At the DFT-r2SCAN level, Ti at the Σ13 symmetric tilt grain boundary of fcc Cu with boundary plane (510) and tilt axis [001] (substituting on the most open Cu site, one solute atom per 0.98 nm²) (remark: this method missed its lab check) shows an E_seg relative to a substitutional site in bulk Cu (negative if bound) of -0.86 eV.